With TASK, we obtain for a sheet of ordered MoSSe0.5Te0.5 in Pm (2L) (remark: doubtful) an ionisation energy of 4.3 eV. With DFT-HSE06, we obtain for RuMgO4(001) surface in P2/c (film 12.6 angstroms in thickness) an ionisation energy of 6.6 eV. Calculations on a sheet of SnAt2 in P63mc (2L) with DFT (LDA) yield an ionisation energy of 5.7 eV. With HSE06@PBE, we obtain for ordered PbS0.5Se0.25Te0.25(100) surface in C2/m (film 21.1 angstroms in thickness) an ionisation energy of 5.4 eV. Calculations on the (001) surface of Y2NiF8 in C2/m (8.6 Å film) with HSEsol yield an ionisation energy of 7.8 eV. Calculations on BiCuCa(010) surface in Pnma (film 6.9 angstroms in thickness) with DFT-HSE06 yield an ionisation energy of 4.0 eV. Calculations on a sheet of YSiTe3 in P-31m (1 ML) with HISS yield an ionisation energy of 6.5 eV. Calculations on silicon(010) surface in P21/m (d_slab = 9.6 Å, hydrogen termination) with HLE16 yield an ionisation energy of 6.3 eV. Calculations on the (010) surface of CaHOF in Pmn21 (11.1 Å film) with HISS yield an ionisation energy of 8.6 eV. Calculations on Zn2Fr2Te3(010) surface in C2/m (film 11.2 angstroms in thickness) with DFT-PBEsol (remark: doubtful: the cell's symmetry or starting geometry may have kept it from a lower structure) yield an ionisation energy of 4.1 eV. With DFT-r2SCAN, we obtain for La2OSe2(100) surface in Cmc21 (film 4.2 angstroms in thickness) an ionisation energy of 6.0 eV. With DFT-HSE06, we obtain for LaAsS(010) surface in Pnma (film 7.9 angstroms in thickness) an ionisation energy of 4.6 eV. With DFT-PBEsol, we obtain for In4CdP4Se(11-20) surface in R3m (film 6.3 angstroms in thickness) an ionisation energy of 5.3 eV. Calculations on ordered Sr0.5Ca0.5CrO4(100) surface in I-4m2 (film 3.7 angstroms in thickness) with DFT-HSE06 yield an ionisation energy of 8.1 eV. With r2SCAN+rVV10, we obtain for ScKSe2(11-20) surface in R-3m (film 7.9 angstroms in thickness) an ionisation energy of 4.9 eV. Calculations on ordered In0.5Sc0.5N(010) surface in Pmc21 (film 6.1 angstroms in thickness) with DFT-PBEsol yield an ionisation energy of 5.3 eV. Calculations on a sheet of GeSSe in P21/c (1 ML) with HSE06+D3 yield an ionisation energy of 6.7 eV. With DFT-PBEsol, we obtain for the (100) surface of SrCuSeF in P4/nmm (8.0 Å film) an ionisation energy of 3.8 eV. With DFT-r2SCAN, we obtain for RhSr2BaO5(100) surface in Immm (film 7.6 angstroms in thickness) an ionisation energy of 2.9 eV. Calculations on Cd3BeTe4(100) surface in I-42m (film 6.3 angstroms in thickness) with DFT-HSE06 yield an ionisation energy of 5.6 eV. Calculations on Rb2GeClBr3(100) surface in Immm (film 7.8 angstroms in thickness) with DFT-r2SCAN yield an ionisation energy of 4.8 eV. Calculations on the (010) surface of SrWO4 in Cmc21 (14.5 Å film) with DFT-r2SCAN yield an ionisation energy of 6.9 eV. Calculations on tantalum dioxide(110) surface in I41/a (film 6.8 angstroms in thickness) with DFT-PBEsol yield an ionisation energy of 4.3 eV. Calculations on a sheet of InSiTe3 with HSEsol yield an ionisation energy of 5.7 eV. Calculations on the (100) surface of InAlSe2 in P-1 (14.8 Å film) with DFT-r2SCAN yield an ionisation energy of 5.0 eV. Calculations on a (110) film of In2Cs2As2S (thickness t ≈ 12 Å (ordered-cell indices), Rb substitution at the outermost Cs sites) with SCAN+rVV10 yield an ionisation energy of 3.7 eV. Calculations on the (11-20) surface of SrVZnF6 in P312 (10.8 Å film) with HISS yield an ionisation energy of 5.8 eV. With DFT-PBEsol, we obtain for a (100) film of GaZn2AgS4 (film thickness ca. 11 Å, Miller indices {110} in the underlying tetragonal lattice, Se substitution at the outermost S positions) an ionisation energy of 5.7 eV. Calculations on calcium zirconate(10-11) surface in R-3 (film 9.2 angstroms in thickness) with TASK yield an ionisation energy of 5.2 eV. With DFT-PBEsol, we obtain for the (100) surface of YInSe3 in P21/m (13.9 Å film) an ionisation energy of 5.6 eV. Calculations on HgMg2S3(010) surface in Fdd2 (film 18.2 angstroms in thickness) with LAK yield an ionisation energy of 6.6 eV. Calculations on the (010) surface of Cd2HgZn2S5 in Cm (6.0 Å film) with r2SCAN+D3(BJ)-ATM yield an ionisation energy of 6.0 eV.